Relaxed structures from a DFT study of interstitial N near the interface of Si4O5N2 on Si(001)

They can include metastable forms and reference structures, such as a clean host or a free molecule. Learned potentials proposed many of the starting structures, and made any amorphous part.

A periodic cell (H6N22O54Si154), relaxed in r2SCAN:
236
Lattice="11.5491 0 0 0 11.5491 0 -0.5436 -0.5228 28.8671" pbc="T T T"
O 10.917 7.263 0.15
O 5.076 5.994 0.532
O 3.231 11.076 0.516
Si 1.808 0.351 0.584
Si 9.363 3.771 0.563
Si 4.537 7.518 0.56
O 0.398 11.05 0.593
Si 10.298 11.293 0.604
Si 5.069 3.283 0.727
Si 2.239 7.681 0.707
Si 4.902 11.188 0.67
Si 9.468 7.391 0.99
Si 9.526 1.731 1.821
O 5.415 8.01 1.841
Si 5.357 5.216 1.993
Si 9.479 9.495 1.998
Si 5.414 1.476 2.075
Si 1.767 2.035 2.17
Si 9.335 5.471 2.217
Si 5.484 9.594 2.309
Si 1.687 6.314 2.492
Si 1.763 8.762 2.644
Si 7.519 1.704 3.235
Si 11.316 1.893 3.392
Si 7.316 5.571 3.376
Si 7.553 9.586 3.416
Si 11.27 9.429 3.527
Si 3.627 1.792 3.562
Si 3.655 5.66 3.57
Si 11.252 5.662 3.551
Si 3.651 9.53 3.756
Si 7.449 3.635 4.718
Si 7.448 7.561 4.731
Si 11.347 11.46 4.746
Si 7.522 -0.085 4.793
Si 3.65 3.722 4.901
Si 11.34 3.725 4.866
Si 11.228 7.555 4.944
Si 3.557 -0.069 4.975
Si 3.732 7.545 4.989
Si 1.627 -0.107 6.242
Si 9.437 -0.101 6.155
Si 1.709 3.7 6.24
Si 5.599 3.683 6.207
Si 9.367 3.709 6.159
Si 1.695 7.54 6.207
Si 9.302 7.55 6.236
Si 5.584 11.434 6.177
Si 5.652 7.563 6.277
Si 1.679 9.487 7.54
Si 9.381 9.521 7.539
Si 1.691 1.788 7.603
Si 5.582 1.767 7.572
Si 9.418 1.792 7.554
Si 1.712 5.637 7.595
Si 5.628 5.612 7.588
Si 9.37 5.617 7.575
Si 5.593 9.522 7.571
Si 3.647 1.757 8.916
Si 7.499 1.761 8.931
Si 11.331 1.784 8.949
Si 3.668 5.633 8.931
Si 11.321 5.632 8.938
Si 3.619 9.508 8.877
Si 7.497 9.541 8.945
Si 11.322 9.501 8.904
Si 7.501 5.617 8.99
Si 3.636 -0.158 10.289
Si 11.351 -0.15 10.314
Si 3.661 3.675 10.267
Si 7.497 3.667 10.293
Si 11.35 3.694 10.299
Si 3.638 7.606 10.257
Si 7.505 7.6 10.281
Si 11.35 7.597 10.271
Si 7.496 -0.127 10.35
Si 9.418 3.641 11.627
Si 1.75 3.659 11.64
Si 5.574 3.682 11.64
Si 9.441 7.619 11.629
Si 5.561 7.671 11.613
Si 1.742 -0.161 11.69
Si 5.537 -0.144 11.678
Si 9.44 -0.139 11.694
Si 1.725 7.57 11.655
Si 9.465 5.622 12.838
Si 5.524 5.702 12.845
Si 5.546 1.766 13.036
Si 1.744 5.594 12.959
Si 1.736 1.76 13.068
Si 9.437 1.768 13.072
Si 1.787 9.472 13.085
Si 5.602 9.532 13.117
Si 9.438 9.503 13.078
Si 7.502 5.784 14.041
Si -0.224 5.449 14.243
Si 3.685 5.676 14.309
Si 7.473 1.728 14.39
Si -0.166 9.434 14.41
Si -0.188 1.715 14.45
Si 3.662 1.817 14.452
Si 3.702 9.463 14.53
Si 7.55 9.63 14.518
Si 7.325 3.867 15.284
Si -0.127 7.371 15.526
Si 7.526 7.554 15.595
Si -0.185 -0.222 15.828
Si 3.737 -0.101 15.823
Si -0.259 3.625 15.829
Si 3.614 3.814 15.756
Si 3.734 7.475 15.874
Si 7.637 -0.014 16.061
Si 9.076 3.866 16.732
Si 5.631 4.447 16.81
Si 9.489 7.086 16.774
Si 1.686 6.884 16.925
Si 1.754 0.177 17.034
Si 5.782 6.801 16.956
H 1.738 1.675 17.052
Si 1.704 4.377 17.066
Si 5.6 -0.049 17.299
N 9.29 5.43 17.407
Si 9.693 -0.024 17.511
O 8.326 2.756 17.758
O 1.383 7.854 18.225
O 5.393 10.105 18.206
N 5.681 1.344 18.406
O 6.067 3.951 18.353
N 9.787 7.627 18.415
O 1.982 3.701 18.546
O 6.289 6.976 18.515
O 9.498 10.231 18.474
O 10.239 1.126 18.588
Si 6.933 2.596 18.598
Si 9.714 5.997 18.943
Si 1.865 -0.061 19.365
O 11.15 5.429 19.445
Si 9.409 8.926 19.426
Si 4.456 9.933 19.548
N 3.586 -0.109 19.598
O 3.443 8.659 19.56
Si 1.833 8.368 19.683
Si 4.572 1.315 19.76
Si 7.152 7.053 19.889
N 1.067 1.477 19.97
Si 1.944 3.029 20.025
N 7.821 8.654 20.018
Si 10.89 1.314 20.086
O 7.458 2.309 20.094
N 8.497 5.906 20.121
N 1.213 9.981 20.058
N 3.515 2.518 20.544
O 1.383 7.088 20.666
O 7.605 -0.306 20.802
Si 0.466 5.691 20.801
O 10.399 9.003 20.763
O 5.442 9.707 20.812
O 10.631 -0.029 20.938
H 6.163 6.823 20.943
O 10.206 2.479 20.994
O 1.346 4.286 20.968
Si 7.047 9.745 21.067
Si 7.095 1.183 21.225
Si -0.075 10.169 21.186
N 5.411 1.149 21.302
Si 9.032 5.636 21.727
Si 3.925 1.591 22.032
N 10.767 5.872 22.006
H 2.932 0.515 22.056
Si 9.287 2.67 22.346
O 8.654 4.153 22.253
O 8.022 1.647 22.47
O 8.132 6.702 22.555
O 7.361 9.287 22.605
O 0.576 10.33 22.672
Si 7.274 7.832 23.317
O 5.684 7.455 23.356
O 4.047 1.998 23.6
O 10.155 2.486 23.696
H 1.188 4.674 23.737
Si 10.984 6.191 23.685
O 10.83 7.779 24.026
Si 1.046 10.876 24.15
O 2.572 -0.114 24.324
H 7.112 4.418 24.271
N 0.873 5.474 24.272
O 3.271 8.128 24.321
O 9.689 5.561 24.446
O 0.102 0.558 24.584
Si 4.75 7.548 24.672
Si 3.645 0.993 24.852
N 7.877 7.766 24.922
Si 10.58 1.675 25.036
N 7.144 4.978 25.111
N 0.904 9.486 25.137
Si 8.423 6.095 25.301
Si 10.931 8.749 25.332
O 4.958 0.241 25.432
O 4.643 6.063 25.356
Si 2.227 8.503 25.526
O 9.819 9.911 25.46
O 9.318 0.927 25.735
N 5.422 8.662 25.804
Si 1.369 5.541 25.921
O 3.059 1.968 25.989
Si 7.106 8.846 26.045
O -0.34 2.718 26.098
Si 5.779 5.159 26.117
N 7.325 10.571 26.105
O 1.845 7.064 26.163
O 2.526 4.466 26.264
Si 8.968 11.008 26.322
Si 5.949 -0.08 26.697
N 5.159 3.675 26.723
O 10.9 7.852 26.674
O 2.978 9.348 26.672
Si 3.473 3.29 26.851
N 8.899 6.109 26.932
N 0.085 5.227 27.041
Si 4.487 9.109 27.162
O 6.483 1.303 27.344
O 6.327 6.004 27.398
Si 10.49 6.459 27.415
Si -0.149 3.561 27.491
O 7.492 8.354 27.55
Si 6.102 2.783 27.929
Si 7.657 6.764 27.931
N 5.065 10.55 27.91
O 9.346 10.931 27.902
O 1.211 0.862 28.168
O 4.49 7.875 28.185
H 1.104 7.492 28.282
O 7.509 3.419 28.444
O 10.084 3.453 28.432
N 3.123 2.899 28.508
Si 1.479 2.405 28.788

A periodic cell (H12N45O108Si308, charge +1), relaxed in HSE06:
473
Lattice="11.5491 11.5491 0 -11.5491 11.5491 0 -0.5436 -0.5228 28.8671" pbc="T T T"
Si 2.03 3.249 0.112
O -0.623 7.226 0.146
O -11.215 11.265 0.232
O -8.242 11.266 0.244
O -0.643 18.81 0.163
O 0.38 11.348 0.339
O 3.291 11.306 0.352
Si -1.261 11.41 0.535
Si 10.238 11.372 0.525
Si -2.175 3.771 0.579
O 5.087 6.003 0.584
Si -6.595 11.225 0.599
Si 4.933 11.24 0.633
Si -2.266 15.361 0.559
O 5.082 17.6 0.628
Si 4.526 7.517 0.672
Si -7.001 7.573 0.685
Si -6.498 14.819 0.731
Si 2.216 15.145 0.665
Si 5.219 14.864 0.834
Si -9.727 11.422 0.884
O -9.75 13.181 0.932
Si -2.059 7.424 0.989
Si -2.088 18.972 0.992
Si 2.231 7.481 1.074
Si 1.835 11.339 1.144
Si 2.249 19.267 1.062
N 1.771 3.898 1.685
Si -2.009 13.333 1.831
O -6.014 8.085 1.877
O 5.512 8.05 1.852
Si 9.525 13.301 1.859
Si 9.526 9.549 1.978
Si -1.991 9.557 1.971
Si -6.175 16.745 2.019
Si 1.786 17.146 2.032
Si -6.14 13.028 2.089
Si 5.467 13.018 2.132
Si 5.439 16.813 2.063
Si -2.174 5.498 2.219
Si 1.831 13.391 2.238
Si -2.195 17.046 2.219
Si 1.73 5.533 2.345
Si 5.512 9.644 2.294
Si -6.011 9.679 2.297
Si 1.799 9.383 2.392
Si 1.807 21.177 2.412
Si 1.708 2.367 2.53
Si -4.019 13.285 3.247
Si 7.546 13.261 3.291
Si -4.167 5.609 3.413
Si 7.588 9.637 3.401
Si -3.929 9.653 3.395
Si -0.207 13.428 3.418
Si -4.209 17.127 3.389
Si -0.166 17.127 3.424
Si -0.32 1.87 3.53
Si -0.221 9.468 3.54
Si 3.624 17.141 3.528
Si -0.23 21.056 3.525
Si -0.256 5.627 3.575
Si 3.675 5.626 3.625
Si 3.685 13.296 3.637
Si 3.672 9.578 3.748
Si -7.878 13.318 3.655
Si -7.86 9.634 3.75
Si -4.061 7.616 4.711
Si 7.472 7.59 4.697
Si -4.078 15.201 4.738
Si 7.474 15.208 4.746
Si -3.993 11.499 4.808
Si -0.2 11.471 4.79
Si 7.555 11.472 4.834
Si -0.198 19.073 4.801
Si -0.242 7.564 4.906
Si 11.329 11.452 4.853
Si -0.184 15.274 4.862
Si 3.677 15.257 4.925
Si 3.673 19.105 4.87
Si -0.237 3.74 4.961
Si 3.701 3.719 4.984
Si 3.705 7.574 4.95
Si -7.932 11.493 5.082
Si 3.624 11.467 5.052
Si -2.156 19.094 6.12
Si -2.199 3.717 6.23
Si -5.929 7.582 6.178
Si -2.19 7.573 6.194
Si 1.72 7.559 6.229
Si 5.652 7.583 6.226
Si 5.634 11.435 6.233
Si -5.903 11.455 6.23
Si -2.096 11.469 6.188
Si 9.433 11.452 6.23
Si 1.728 15.247 6.244
Si 5.621 15.241 6.223
Si -2.151 15.264 6.158
Si 1.719 19.104 6.19
Si 1.725 3.7 6.279
Si -9.9 11.453 6.29
Si 1.653 11.452 6.259
Si -5.897 15.232 6.258
Si -2.138 9.522 7.536
Si 9.421 9.479 7.521
Si -2.139 17.195 7.533
Si 1.706 1.796 7.646
Si 5.641 5.646 7.578
Si -5.923 5.651 7.552
Si -2.161 5.658 7.579
Si 1.73 5.65 7.61
Si -5.948 9.504 7.553
Si 1.696 9.504 7.558
Si 5.615 9.507 7.581
Si -5.926 13.327 7.622
Si 1.71 13.345 7.618
Si 5.608 13.331 7.598
Si 9.419 13.349 7.61
Si -2.108 13.361 7.572
Si 1.732 17.195 7.579
Si 1.695 21.034 7.551
Si 3.689 5.649 8.935
Si -0.214 5.65 8.946
Si -7.911 9.509 8.877
Si -4.037 9.521 8.926
Si -0.21 9.511 8.913
Si 3.639 9.514 8.885
Si 7.53 9.508 8.934
Si -7.879 13.314 8.938
Si 3.665 13.316 8.925
Si -0.207 17.197 8.923
Si 3.683 17.199 8.918
Si -0.21 21.046 8.909
Si -0.208 1.793 8.98
Si -4.048 5.656 8.967
Si -4.014 13.324 8.959
Si -0.199 13.343 8.96
Si 7.504 13.32 8.967
Si -4.016 17.199 8.957
Si -0.189 -0.152 10.322
Si -4.047 3.701 10.285
Si -0.188 3.713 10.308
Si 3.678 3.691 10.272
Si -7.9 7.61 10.258
Si -4.036 7.608 10.289
Si -0.186 7.61 10.28
Si 3.65 7.616 10.265
Si 7.524 7.597 10.293
Si -7.899 11.391 10.293
Si -4.037 11.411 10.339
Si -0.185 11.408 10.32
Si 3.652 11.399 10.293
Si 7.513 11.404 10.342
Si -4.028 15.25 10.28
Si 3.675 15.241 10.261
Si -0.181 15.262 10.291
Si -0.185 19.148 10.274
Si -2.127 3.661 11.62
Si 1.763 3.673 11.64
Si -2.1 7.626 11.629
Si -5.98 7.677 11.615
Si 5.574 7.678 11.615
Si -5.953 15.248 11.628
Si -2.113 15.209 11.617
Si 1.764 15.221 11.632
Si 5.584 15.247 11.634
Si -2.093 19.172 11.634
Si 1.737 7.578 11.659
Si -9.796 11.388 11.69
Si -5.995 11.405 11.672
Si -2.1 11.409 11.69
Si 1.756 11.393 11.69
Si 5.555 11.4 11.675
Si 9.447 11.409 11.695
Si 1.736 19.122 11.653
Si -2.076 5.632 12.838
Si -6.018 5.708 12.844
Si 5.532 5.708 12.839
Si -2.068 17.177 12.838
Si 1.751 5.604 12.962
Si -5.988 13.325 13.018
Si 5.559 13.322 13.021
Si 1.754 17.149 12.957
Si -2.112 1.778 13.058
Si 1.742 1.767 13.057
Si -9.757 9.472 13.081
Si -5.941 9.536 13.114
Si -2.105 9.507 13.077
Si 1.799 9.478 13.084
Si 5.611 9.536 13.12
Si 9.442 9.507 13.083
Si -2.105 13.326 13.055
Si 1.744 13.319 13.058
Si -4.04 5.786 14.034
Si -4.039 17.338 14.025
Si -0.219 5.455 14.241
Si -0.211 16.999 14.24
Si 3.694 5.683 14.301
Si 3.692 17.229 14.303
Si -0.188 1.724 14.434
Si -0.156 9.432 14.399
Si -4.068 13.287 14.374
Si -0.183 13.268 14.437
Si 7.477 13.285 14.382
Si -7.878 13.373 14.431
Si 3.67 13.372 14.436
Si -0.159 20.982 14.404
Si -7.845 9.462 14.521
Si 3.709 9.47 14.531
Si -3.996 9.632 14.51
Si 7.552 9.637 14.522
Si -4.225 3.872 15.278
Si -4.22 15.425 15.269
Si -0.124 7.375 15.525
Si -0.123 18.919 15.523
Si 7.529 7.549 15.579
Si -4.02 7.552 15.582
Si 3.609 3.82 15.736
Si 3.609 15.367 15.741
Si -0.27 3.63 15.819
Si -11.742 11.334 15.807
Si -0.183 11.325 15.809
Si -7.819 11.454 15.8
Si 3.735 11.462 15.818
Si -0.26 15.175 15.822
Si -7.809 7.473 15.863
Si 3.743 7.476 15.865
Si -3.921 11.541 16.042
Si 7.62 11.551 16.062
Si -2.485 3.867 16.737
Si -2.476 15.417 16.725
Si -2.064 7.085 16.765
Si -5.924 15.999 16.785
Si 5.622 15.998 16.794
Si -2.065 18.625 16.759
Si -5.764 6.799 16.941
Si 5.788 6.8 16.944
Si 1.694 6.884 16.913
Si 1.694 18.422 16.911
Si 1.697 4.382 17.043
Si 1.749 11.748 17.021
Si -9.803 11.751 17.003
H 1.723 13.247 17.012
H -9.818 13.25 17
Si 1.704 15.922 17.058
Si -5.966 11.505 17.28
Si 5.578 11.524 17.317
N -2.258 5.433 17.402
N -2.255 16.976 17.408
Si -1.868 11.513 17.475
Si 9.678 11.53 17.485
O -3.241 14.298 17.729
O -3.248 2.764 17.764
O 1.398 7.843 18.218
O -6.171 10.116 18.19
O 5.362 10.126 18.208
O 1.392 19.378 18.217
O -5.494 15.495 18.323
O 6.044 15.502 18.336
N -1.786 7.634 18.404
O -2.086 10.23 18.444
O 9.475 10.236 18.441
N -5.895 12.9 18.375
N 5.656 12.902 18.436
N -1.792 19.185 18.391
O 1.968 3.713 18.524
O -5.255 6.977 18.496
O 6.299 6.977 18.498
O -1.305 12.657 18.541
O 1.986 15.262 18.544
O -1.319 1.119 18.565
Si -4.635 14.138 18.565
Si 6.909 14.154 18.607
Si -1.848 6.009 18.937
Si -1.847 17.565 18.94
Si -9.697 11.498 19.334
O -0.416 5.448 19.446
Si -2.161 8.938 19.412
Si 1.855 11.506 19.357
Si -2.163 20.488 19.398
O -8.115 8.668 19.543
Si -7.108 9.944 19.529
O -0.416 17.012 19.46
O 3.429 8.676 19.566
Si 4.435 9.952 19.553
N -7.98 11.447 19.57
N 3.569 11.457 19.616
Si 1.823 8.377 19.676
Si -7 12.873 19.731
Si 1.83 19.919 19.666
Si 4.55 12.88 19.799
N 1.055 1.485 19.938
Si -4.405 7.057 19.876
N 1.053 13.042 19.945
Si -4.401 18.623 19.878
Si 1.925 3.04 20
N -3.741 8.656 20.017
N 7.805 8.679 20.007
N -10.343 9.986 20.021
N 1.201 9.993 20.041
Si -0.67 12.865 20.039
Si 1.929 14.594 20.025
Si -0.666 1.308 20.059
N -3.063 5.913 20.114
O -4.116 13.83 20.056
O 7.424 13.87 20.107
N -3.054 17.489 20.126
N -8.056 14.071 20.519
N 3.486 14.075 20.578
O 1.365 7.103 20.663
O -1.163 9.028 20.739
O 1.374 18.657 20.668
O -1.159 20.558 20.722
Si 0.453 5.705 20.795
O -6.13 9.71 20.794
O 5.422 9.721 20.81
O -3.972 11.228 20.833
O 7.568 11.257 20.829
Si 0.455 17.264 20.809
O 1.333 4.298 20.947
H -5.401 6.829 20.925
H 6.152 6.85 20.93
O -0.918 11.537 20.915
O 10.64 11.518 20.918
O -1.391 14.031 20.91
O -1.356 2.462 20.974
O 1.33 15.855 20.961
Si -4.531 9.73 21.072
Si 7.024 9.753 21.068
Si -0.079 21.71 21.149
Si -0.084 10.185 21.17
Si -4.49 12.725 21.199
Si 7.066 12.749 21.244
N -6.17 12.702 21.272
N 5.383 12.731 21.347
Si -2.529 5.632 21.716
Si -2.52 17.204 21.729
N -0.796 5.877 22.006
H -8.647 12.062 22.021
Si -7.655 13.14 21.999
N -0.784 17.439 22.03
H 2.923 12.058 22.09
Si 3.888 13.161 22.077
O -2.886 4.145 22.234
O -2.893 15.71 22.216
Si -2.265 2.662 22.324
Si -2.296 14.216 22.265
O -3.575 13.223 22.433
O 8.014 13.205 22.474
O -3.451 6.667 22.554
O -4.249 9.24 22.604
O 7.323 9.266 22.597
O -10.986 10.284 22.642
O -3.448 18.237 22.566
O 0.559 10.342 22.663
Si -4.321 7.786 23.313
Si 7.23 7.817 23.31
O -5.905 7.392 23.371
O 5.641 7.441 23.364
O -7.541 13.535 23.574
O -1.404 13.969 23.582
O -1.383 2.472 23.67
H 1.25 4.769 23.697
Si -0.602 6.183 23.688
O 3.951 13.585 23.652
H 1.325 16.355 23.709
Si -0.58 17.718 23.72
O -0.776 7.764 24.036
Si -10.521 10.829 24.114
O -0.76 19.297 24.093
Si 1.009 10.863 24.155
H -4.486 4.376 24.323
N 0.841 5.483 24.284
O -8.313 8.048 24.348
O 3.227 8.071 24.34
O -9.009 11.419 24.284
H -4.445 15.934 24.318
N 0.862 17.012 24.321
O 2.504 11.481 24.375
O -1.889 5.536 24.45
O -1.891 17.088 24.455
O 0.067 0.497 24.555
O 0.036 12.062 24.61
Si -6.829 7.48 24.693
Si 4.712 7.509 24.684
Si -7.929 12.515 24.809
N -3.711 7.721 24.917
Si 3.58 12.581 24.916
Si -1.061 13.187 24.947
N -3.723 19.304 24.918
Si -0.996 1.622 24.987
N 0.879 9.452 25.122
N -4.417 16.509 25.147
N 0.894 21.008 25.128
N -4.43 4.93 25.165
Si -3.157 6.063 25.308
Si -0.64 8.719 25.343
Si -3.153 17.649 25.301
O -6.928 6.003 25.387
O 4.621 6.019 25.356
O -6.62 11.758 25.382
O 4.903 11.8 25.428
Si -0.634 20.292 25.368
Si -9.343 8.464 25.548
Si 2.197 8.471 25.546
O -1.752 9.87 25.509
O 9.798 9.898 25.505
O -2.327 12.439 25.629
O 9.268 12.453 25.662
N -6.157 8.591 25.825
N 5.367 8.604 25.839
Si 1.347 5.526 25.925
Si -4.476 8.806 26.032
Si 7.047 8.828 26.035
N -4.265 10.528 26.035
N 7.261 10.55 26.025
O -8.506 13.462 25.982
O -0.518 14.287 25.988
Si 1.351 17.077 25.975
O -0.337 2.6 26.106
O 3.053 13.499 26.14
Si -5.788 16.696 26.138
O 2.479 4.415 26.249
Si -5.794 5.125 26.174
O 1.833 7.036 26.222
O 1.823 18.6 26.244
Si -2.641 10.992 26.279
Si 8.888 11.005 26.276
O 2.488 16.006 26.401
O -8.576 9.35 26.649
Si -5.615 11.441 26.632
O -0.634 7.803 26.674
O 2.946 9.355 26.657
Si 5.911 11.451 26.663
N -6.43 15.21 26.726
O -0.637 19.444 26.738
Si -8.107 14.8 26.821
N 5.126 15.207 26.809
N -2.664 6.094 26.938
N -2.676 17.715 26.929
N 0.053 5.163 27.028
Si 3.426 14.831 27.018
N -0.004 16.78 27.006
Si -7.082 9.078 27.167
Si 4.435 9.081 27.187
O -5.103 12.834 27.284
O 6.458 12.823 27.329
Si -0.408 15.14 27.348
Si -0.183 3.496 27.446
O -5.233 5.998 27.436
Si -1.07 6.423 27.414
O -5.248 17.556 27.416
Si -1.087 18.042 27.425
O -4.066 8.344 27.54
O 7.44 8.372 27.55
Si -3.895 6.763 27.938
N -6.441 10.52 27.867
N 5.082 10.518 27.892
O -2.345 11.007 27.876
O 9.134 11.012 27.884
Si -5.511 14.285 27.912
Si 6.128 14.301 27.939
Si -3.921 18.338 27.932
O -7.157 7.896 28.247
O 4.322 7.882 28.25
O 0.707 14.408 28.246
O -1.714 15.096 28.27
O -3.995 3.372 28.421
O -1.435 3.364 28.451
N -8.449 14.414 28.49
O -4.181 14.948 28.538
H 1.17 7.163 28.581
H 1.185 18.963 28.57
N 3.21 14.546 28.735
